formula, symmetry, system, functional, remark, mean nearest-neighbor separation [Å], extent of the slab's atomic coordinates along the surface normal [Å], minimum interatomic distance [Å]
Ni3Fe (100) surface, "Pmmn, #59", 6.1 Å thick, GGA-PBE, -, 2.462, 4.062, 2.457
ordered In0.5Ga0.5P (11-20) surface, "P3m1, #156", 6.0 Å thick, r²SCAN, -, 2.382, 4.539, 2.299
wurtzite cadmium(II) selenide (10-10) surface, "P63mc, #186", 14.9 Å thick, GGA-PBEsol, -, 2.601, 12.94, 2.524
FeCoSi4 (100) surface, "C2/m, #12", 12.3 Å thick, GGA-PBEsol, doubtful, 2.280, 10.42, 2.256
orthorhombic PtSi, Pnma, "(001) surface, 11.9 Å film", GGA-PBEsol, -, 2.410, 10.88, 2.371
Cu3In2AlO6 (010) surface, "C2/m, #12", 9.6 Å thick, GGA-PBE, -, 1.909, 7.793, 1.842
ordered Ta0.5Nb0.5C (11-20) surface, "P-6m2, #187", 7.6 Å thick, GGA-PBEsol, -, 2.129, 5.940, 2.027
NbWO4 (010) surface, "Cmmm, #65", 7.0 Å thick, GGA-PBEsol, -, 1.948, 6.880, 1.883
HfTa2Ge6 (001) surface, "C222, #21", 6.8 Å thick, r²SCAN, -, 2.652, 4.972, 2.567
Ta2NbCN2 (010) surface, "Amm2, #38", 13.8 Å thick, GGA-PBE, -, 2.072, 12.92, 1.970
Ga3AlPAs3, R3m, "(11-20) surface, 6.0 Å film", GGA-PBEsol, -, 2.406, 4.509, 2.323
CuGaSeTe, Cc, "(010) surface, 12.3 Å film", GGA-PBEsol, -, 2.424, 10.84, 2.324
InAlN2, Pmn21, "(010) surface, 5.9 Å film", GGA-PBE, -, 1.949, 4.691, 1.889
PtCoO2, R-3m, "(11-20) surface, 8.4 Å film", GGA-PBEsol, -, 1.889, 6.998, 1.837
HfZr2N3 (010) surface, "Immm, #71", 6.8 Å thick, r²SCAN, -, 2.212, 4.767, 2.131
argentic oxide (101) surface, "P42/mmc, #131", 5.6 Å thick, GGA-PBEsol, -, 2.033, 3.876, 2.024